| formula | system | functional | remark | length of the new Si-H bond in the product [Å] |
|---|---|---|---|---|
| Si(111), with one H on each top Si atom | etch step (*Si)Ge(OH)3 + HF(g) → *SiH + GeF(OH)3(g) (HF breaking the last Ge-Si back bond), 1.15 nm² cell | r2SCAN+rVV10 | - | 1.50 |
| hydrogen-passivated Si0.5Ge0.5(100)-2×1 surface with a single H bonded to every dimer atom | etch step (*Ge)(*Si)SiH2 + H(g) → (*Ge)SiH3 + *Si• (H• breaking the Si-Si back bond; once the site has reacted with 1 H2), at a site with one Si that starts bonded to H at 1.49, H at 1.49, Si at 2.35 and Ge at 2.39 Å, whose 2.35 Å bond breaks, 1.22 nm² cell | r2SCAN+rVV10 | one random arrangement of the alloy | 1.49 |
| amorphous SiO2 with 4.1 OH per nm² | reaction O-SiH(NMe2)2* → O-SiH2(NMe2)* + MeN=CH2 (β-hydride elimination; following O-H* + SiH(NMe2)3 → O-SiH(NMe2)2* + HNMe2; the grafted Si is bonded to one O of the surface), 1.45 nm² cell | r2SCAN+rVV10 | one patch of a glass that a learned potential made | 1.49 |